crystal	symmetry	system	theory	remark	result
B2ClBr5	Pm, #6	-	vdW-DF	-	computed E_gap 3.62 eV
RbRhF6	R-3m, #166	-	SCAN+rVV10	-	enthalpy of formation -2.11 eV atom⁻¹
HgPbS	P3m1, #156	using the HgSnS cell parameters	PBEsol+D3(BJ)	-	DOS near EF (about ±0.2 eV) 0.180 states/eV per atom; mean magnitude of the group velocity on the Fermi surface 6.853 10⁵ m/s
RhZn2Al6	P-62m, #189	-	MACE-MPA-0 (machine-learned potential)	-	enthalpy of formation -0.26 eV atom⁻¹
RbCsGaF5	Pmmm	-	PET-MAD-S 1.6 (machine-learned potential)	-	enthalpy of formation -3.07 eV atom⁻¹
VSiC2	R3m, #160	-	HSE06 hybrid DFT	-	computed E_gap 0.00 eV
PbHgBr2I2	C2/m, #12	-	r2SCAN+rVV10	-	volume per atom 35.8 Å3/atom
PtAu3	P-6m2, #187	-	DFT (PBEsol)	-	resistivity ρ at 300 K 4.3 micro-ohm cm
In2CN2O2	P63/mmc	-	r2SCAN meta-GGA	-	electron effective mass m* 0.41 m₀
SeS2	C2	+1.5% uniaxial strain along [010]	rev-vdW-DF2	doubtful: it relaxed to a cell whose proportions differ from the given one's by over 8%	volume per atom 24.5 Å3/atom
AgTlTe	Pnma	-	r2SCAN meta-GGA	-	bulk modulus B0 39 GPa
AgCuZnPbSe4	I-4	-	r2SCAN meta-GGA	-	volume per atom 25.5 Å3/atom
Ta4Mo3	P6/mmm	on the lattice of Ta4Cr3	DFT (PBEsol)	-	softest optical mode frequency at q = 0 (negative if unstable) 108.0 cm-1
Ca3S2BrCl	Cm	-	DFT (PBEsol)	-	Hill shear modulus 19.11 GPa; Young's modulus (Voigt–Reuss–Hill average) 47.92 GPa; Poisson's ratio (Voigt–Reuss–Hill average) 0.253; polycrystalline longitudinal elastic wave velocity vl 4.655 km/s; transverse elastic wave velocity in the polycrystal 2.675 km/s
Al2SnSi3O11	P1, #1	-	rVV10	-	crystallographic density Dx 3.099 g/cc; mean nearest-neighbour distance 1.681 angstrom; lattice parameter a 5.284 angstrom; b 5.312 angstrom; unit-cell edge length c 9.517 angstrom; avg. distance from Si to its 4 NNs 1.644 angstrom
V2Ag	Fmmm, #69	-	HSE06 hybrid DFT	without LO-TO splitting	highest-frequency Γ mode without LO–TO splitting 319 cm-1